| crystal | symmetry | system | method | remark | result |
|---|---|---|---|---|---|
| Ni(CO)3 adsorbed on Ni/Si-terminated NiSi(010) (axes b < a < c) | - | - | RPBE//rev-vdW-DF2 | the same calculation in rev-vdW-DF2 missed its lab check | formation energy (against Ni(s), CH4(g), H2O(g) and H2(g)) 5.33 eV |
| clean Pt(111) surface | - | H2 adsorbed on a full inhibitor layer of (dimethylamino)trimethylsilane (bound by SiMe3(NMe2) → SiC5H14N* + ½ H2; 1.8 per nm²), 1.67 nm² cell, gas at 10 Pa | transition-state theory on rev-vdW-DF2//r2SCAN+rVV10 | r2SCAN+rVV10 missed its lab check on layers' densities and losses | log10 of the equilibrium fractional coverage by the intact molecule, ignoring reactions (250 °C) -8.9 |
| gaseous Fe(O2CH)2 | - | name: bis(formato)iron | ωB97M-V//ωB97X-D3(BJ) | - | change in the cation's energy on relaxing from the neutral's geometry -0.50 eV; change in the anion's energy on relaxing from the neutral's geometry (the anion is rearranged) -0.60 eV |
| abstraction Al(CH3)3(g) + H(g) → Al(CH2)(CH3)2(g) + H2(g) | - | - | transition-state theory with Eckart tunneling on r2SCAN-D4//ωB97X-D3(BJ) | - | log10 of the rate constant in cm³ molecule⁻¹ s⁻¹ (100 °C, high-pressure limit) -10.3; log10 of the rate constant in cm³ molecule⁻¹ s⁻¹ (200 °C, high-pressure limit) -10.2; log10 of the rate constant in cm³ molecule⁻¹ s⁻¹ (300 °C, high-pressure limit) -10.1; log10 of the rate constant in cm³ molecule⁻¹ s⁻¹ (400 °C, high-pressure limit) -10.1 |
| first transition state in the aqueous cleavage of the Si-Si bond of Si(SiH3)(PH2)(OH)-SiH3 (a cluster model of silicon with phosphorus) by water | - | 3 further explicit waters, in pure water, associative path; at this point: Si-O forms and 2 H transfers | B3LYP-D4/C-PCM | - | Si-Si distance (bond to the leaving group) 2.350 Å; magnitude of the imaginary frequency 411 cm-1; Si-O distance (forming bond) 1.767 Å; angle between the forming bond and the bond to the leaving group 98 degrees |
| melt-quenched amorphous InGaZnO4 (quench rate 270 K/ps) | - | defect-free, quenched sample 6 | LAK ΔSCF on r2SCAN geometries | such values missed their lab check; a learned potential made the glass | change in the mean binding-energy difference O 1s less In 3d (relative to crystalline In2O3) 0.20 eV; change in the mean binding-energy difference O 1s less Ga 2p (relative to crystalline β-Ga2O3) -0.35 eV; change in the mean binding-energy difference O 1s less Zn 2p (relative to crystalline ZnO) -0.28 eV |
| clean Ir(111) surface | - | C atom (in C2H5; bonded to 2 H and C, and to Ir of the surface) of reacted ZnEt2 (split into C2H5Zn (on Ir) and C2H5 (on Ir)), coverage 0.98 per nm² | RPBE ΔSCF on r2SCAN+rVV10 geometries | its lab check passed, but had no case like this; other products may be lower | core-level C 1s binding energy (from the Fermi level, calibrated to one measured line) 282.96 eV |
| copper | Fm-3m, #225 | interstitial C paired with Zn substituting for Cu, 108-site supercell | PBEsol on rescaled r2SCAN geometries | not checked against measurements | binding energy (of the most stable configuration found, positive if they attract) 0.009 eV |
| an isolated pair of neutral Li and Sb atoms | - | lowest electronic state found, head-on collision, by centre-of-mass energy | scalar-relativistic LDA | not checked against measurements | distance of closest approach (at 1 eV) 1.773 Å; distance of closest approach (at 3 eV) 1.616 Å; distance of closest approach (at 10 eV) 1.302 Å; distance of closest approach (at 30 eV) 1.023 Å; distance of closest approach (at 100 eV) 0.756 Å; distance of closest approach (at 300 eV) 0.532 Å |
| gaseous Si(SiH3)F3 | - | name: trifluoro(silyl)silane | binary-encounter-Bethe (BEB) theory on Hartree-Fock orbitals with an ωB97M-V threshold | not checked against measurements | electron-impact ionization rate coefficient (Maxwellian electrons, kT = 2 eV) 6.7e-17 m³/s; electron-impact ionization rate coefficient (Maxwellian electrons, kT = 3 eV) 7.8e-16 m³/s; electron-impact ionization rate coefficient (Maxwellian electrons, kT = 5 eV) 6.9e-15 m³/s; electron-impact ionization rate coefficient (Maxwellian electrons, kT = 10 eV) 4.6e-14 m³/s |
| pair of neutral Zr and Rh atoms in vacuum | - | lowest electronic state found, relative to the separate atoms | scalar-relativistic MP2 | not checked against measurements; less sure, as one determinant describes the pair poorly; far from CCSD(T), as second order isn't enough | interaction energy (2 Å apart) -6.982 eV |
| phosphosilicate glass with one P to eight Si (modelled as Si32P4O74) | - | reaction P=O + NH3 → P(NH2)-OH of one molecule with one P=O bond, at one 1.45 Å bond picked for a low transition state and for a low product, with the attacked P bonded to 4 O, and the double bond's O to 1 P, with the molecule beside it, before it reacts | r2SCAN+rVV10 | the glass is a bond-switching model; other bonds change too | Bader charge of the attacked P 3.77 e; Bader charge of the double bond's O -1.46 e; Bader charge of the molecule's N -1.42 e; Bader charge of the transferred H 0.49 e |
| a Si dangling bond (backed by two N and one O) near the interface of SiO2 on Si3N4 | - | 0.7 Å into the amorphous Si3N4 from interface 2, Fermi level at the VBM of amorphous Si3N4, against H2 molecules | DFT-HSE06 | one site in one model; not checked against measurements | formation energy from the H-passivated site (charge 0) 1.76 eV; formation energy from the H-passivated site (charge -1) 4.13 eV |
| Ta(CH3)I4 adsorbed on Al-terminated Al3Ta(110) | - | - | rev-vdW-DF2 | this method missed its lab check | formation energy (against Ta(s), CH4(g), HI(g) and H2(g)) -4.29 eV |
| β-gallium oxide | - | S_i migration, path: the lowest for long-range travel along one line, charge +2 | DFT-r2SCAN | a rival form or path lies close; not checked against measurements | migration barrier at a hydrostatic volume change of -1.5% 0.809 eV; migration barrier at a hydrostatic volume change of +1.5% 0.948 eV; migration barrier at -2% biaxial strain in the (001) plane 0.562 eV; migration barrier at +2% biaxial strain in the (001) plane 1.200 eV; migration barrier at -1% strain under uniaxial stress along [100] 0.818 eV; migration barrier at +1% strain under uniaxial stress along [100] 0.943 eV |
| Si-terminated MnP-type RhSi(011) with an adlayer of CHC (axes b < a < c) | - | 1.58 nm² cell | rev-vdW-DF2 | not checked against measurements; the surface itself rearranges; at best metastable in rev-vdW-DF2 | mean formation energy per adsorbate (12.6 per nm², against CH4(g) and H2(g)) 4.35 eV |
| hydroxylated wurtzite ZnO(0001) (5.6 bridging OH/nm²) | - | surface O atom (bonded to H and 2 Zn; accepting an H bond from O, donating an H bond to O; 0.2 Å above the adsorbate-free surface's top heavy atom; one of 2 alike) beside intact adsorbed EtOH, coverage 0.92 per nm² | r2SCAN ΔSCF on r2SCAN+rVV10 geometries | the slab has an unscreened polarization field; the slab's own field lowers the top's lines by roughly 0.2 eV against the substrate's; at best metastable, as a reacted form is lower; a bond of the surface opens | core-level O 1s binding energy (from the vacuum level of the adsorbate-free surface, calibrated to one measured line) 533.96 eV; core-level O 1s binding-energy shift (relative to the substrate's own line) 0.68 eV; initial-state part of the O 1s shift (relative to the substrate's own line) -0.25 eV |
| wurtzite GaN with 8.33% Ca and 8.33% Ti on the cation sublattice | - | stress-free, one quasi-random Ga40Ca4Ti4N48 cell | r2SCAN+rVV10 | - | mean Bader charge of Ga 1.65 e; mean Bader charge of Ca 1.45 e; mean Bader charge of Ti 2.05 e; mean Bader charge of N -1.67 e |
| Hf2Si2O5N2 glass | - | reaction Hf-O + HF → Hf-F + H-O of one molecule with one Hf-O bond, at one 2.02 Å bond picked for a low transition state, with the attacked Hf bonded to 6 O, and the leaving O to 2 Hf at an angle of 104° to the bond | PBE0-D3(BJ) on r2SCAN+rVV10 geometries | a learned potential made the glass; the molecule falls apart with no barrier; the attacked bond doesn't fully break | calculated gap of the cell at Γ (in the product) 5.01 eV |
| dissociation step Mo(NH2)(HI)I(ad) → Mo(NH2)I(ad) + HI(ad) on β-Mo2N(001) with mixed Mo/N termination | - | - | harmonic transition-state theory on rev-vdW-DF2 | this method missed its lab check on barriers; the program warned about an electronic state | log10 of the backward rate constant in s⁻¹ (300 °C, per site at unit coverages) 8.7 |
| O_i in a-In2O3 | - | at a site where it rests at charge 0 as a peroxide ion, with O bonded to In at 2.23 Å, In at 2.31 Å, In at 2.49 Å, and O bonded to In at 2.16 Å, In at 2.43 Å, Fermi level at the conduction band minimum, against ½O2 | DFT-HSE06 | a learned potential made the glass; not checked against measurements, and a related check on crystals missed; a single hole may be bound too weakly; one site in one model | formation energy (charge -1) 1.02 eV |
| gas-phase reaction BF3(OMe2) → BF3 + Me2O | - | - | a collision-limit estimate on PBE0-D3(BJ) | not checked against measurements | log10 of an upper bound on the high-pressure rate constant in s⁻¹ (200 °C) 12.1; log10 of an upper bound on the high-pressure rate constant in s⁻¹ (300 °C) 13.0 |
| the gas-phase ion-pair formation e⁻ + InMe3(py) → InMe3⁻ + pyridine⁺ + e⁻ | - | py: pyridine | ωB97M-V//ωB97X-D3(BJ) | not checked against measurements | thermochemical threshold energy at 0 K 9.64 eV |
| 4-layer MoS2 with AbA CaC AbA BcB stacking | - | sites lettered from the bottom, anions in capitals | HSE06 on r2SCAN+rVV10 geometries | not checked against measurements | mean electrostatic potential at layer 2's atoms minus layer 1's (from the bottom) 56.0 mV; mean electrostatic potential at layer 3's atoms minus layer 2's (from the bottom) -50.5 mV; mean electrostatic potential at layer 4's atoms minus layer 3's (from the bottom) -56.6 mV |